Q: What does HSE06 ΔSCF on r2SCAN+rVV10 geometries give for a surface Si atom (bonded to H and 2 Si, and to Si of the adsorbate; 0.6 Å above the adsorbate-free surface's top heavy atom) beside reacted SiCl2 (inserted into a surface Si-Si bond) on Si(100)-(2×1) with the dangling bond of every dimer atom saturated by one H (adsorbed at an areal density of 0.85/nm²) (remark: its lab check passed, but had no case like this; other products may be lower)?
A: The Si 2p3/2 core ionization energy (relative to the vacuum level of the surface with no adsorbate, calibrated using one experimental peak) is 104.08 eV and the EB(Si 2p3/2) − EB(substrate Si 2p3/2) is 0.17 eV.